Simulation summary

harmonic transition-state theory on optB88-vdW//rev-vdW-DF2 run on the reaction BHN(C(CH3)(NCH3))(CH3)* → BN(C(CH3)(NCH3))(CH3)* + H* on Ru(10-15) (remark: the same calculation in rev-vdW-DF2 missed its lab check on barriers) finished: log10 of the backward rate constant in s⁻¹ (300 °C, per site at unit coverages) = 7.5
harmonic transition-state theory on r2SCAN+rVV10//rev-vdW-DF2 run on the reaction BH3* → BH2* + H* on Mo(110) precovered with 8.0 O per nm², 1.12 nm² cell (remark: the same calculation in rev-vdW-DF2 missed its lab check on clean surfaces' barriers) finished: log10 of the backward rate constant in s⁻¹ (300 °C, per site at unit coverages) = 8.6
harmonic transition-state theory on rev-vdW-DF2 run on surface reaction Si2H6_ads → SiH3SiH2_ads + H_ads on Rh(111) with 6.0 × 10¹⁴ cm⁻² of preadsorbed Cl, 1.01 nm² cell (remark: this method missed its lab check on clean surfaces' barriers; a bond is so stretched that an adsorbate may be little more than its pieces; an adsorbed state may be short-lived; the saddle has no imaginary mode on a rigid slab; the saddle is mainly another motion than the bond's breaking) finished: log10 of the backward rate constant in s⁻¹ (300 °C, per site at unit coverages) = -13.2
harmonic transition-state theory on optB88-vdW//rev-vdW-DF2 run on Br atom transfer from adsorbed SiHBr to the Si-terminated (112) surface of tetragonal MoSi2, leaving SiH* (remark: the same calculation in rev-vdW-DF2 missed its lab check on barriers; the surface itself rearranges) finished: log10 of the backward rate constant in s⁻¹ (300 °C, per site at unit coverages) = 8.4
harmonic transition-state theory on r2SCAN+rVV10//rev-vdW-DF2 run on SiBr2I2* dissociation into SiBrI2* and Br* on the Si-terminated C49-TiSi2(021) surface (a < c < b) (remark: the same calculation in rev-vdW-DF2 missed its lab check on barriers; the surface itself rearranges; an adsorbate has partly split; the path may rise further; only an estimate, as no saddle converged) finished: log10 of the backward rate constant in s⁻¹ (300 °C, per site at unit coverages) = -3.0
harmonic transition-state theory on r2SCAN+rVV10//rev-vdW-DF2 run on surface reaction AlH(CH3)2* + TiF4* → AlH(CH3)2F* + TiF3* on the Al-terminated γ-TiAl(110) surface (remark: the same calculation in rev-vdW-DF2 missed its lab check on barriers; the energy of spin polarization is rev-vdW-DF2's; the slab's lower magnetic state isn't used) finished: log10 of the backward rate constant in s⁻¹ (300 °C, per site at unit coverages) = 10.9
harmonic transition-state theory on RPBE//rev-vdW-DF2 run on SiFI_ads → SiF_ads + I_ads on silicon-terminated TaSi2(10-12) (remark: the surface itself rearranges) finished: log10 of the backward rate constant in s⁻¹ (300 °C, per site at unit coverages) = 6.3
harmonic transition-state theory on optB88-vdW//rev-vdW-DF2 run on reaction Si2H6* → SiH3SiH2* + H* on Si-terminated CoSi2(111) precovered with 6.3 CH2CHCH2 per nm², 1.12 nm² cell (remark: the same calculation in rev-vdW-DF2 missed its lab check on clean surfaces' barriers; the surface itself rearranges; the layer rearranges into a higher form than its reference, and a lower one may exist; the search may have missed a lower arrangement of the layer; the barrier may be too low, as DFT didn't follow the whole path; a lower path may have been missed) finished: log10 of the backward rate constant in s⁻¹ (300 °C, per site at unit coverages) = 3.2
harmonic transition-state theory on r2SCAN+rVV10//rev-vdW-DF2 run on surface dissociation step SiH2I2* + * → SiHI2* + H* on Co/Si-terminated CoSi(100) (remark: the same calculation in rev-vdW-DF2 missed its lab check on barriers; it probably has a faster way to split; an earlier saddle may be higher; the slab's lower magnetic state isn't used) finished: log10 of the backward rate constant in s⁻¹ (300 °C, per site at unit coverages) = 4.0, log10 of the reaction probability per collision from the gas (300 °C) = 0.0
harmonic transition-state theory on RPBE//rev-vdW-DF2 run on surface step Al(Me-amd)Cl2* → AlCl2* + Me-amd* on the Al/Sc-terminated Al3Sc(111) surface, Me-amd: N,N'-dimethylacetamidinate finished: log10 of the backward rate constant in s⁻¹ (300 °C, per site at unit coverages) = 10.9, log10 of the reaction probability per collision from the gas (300 °C) = -11.8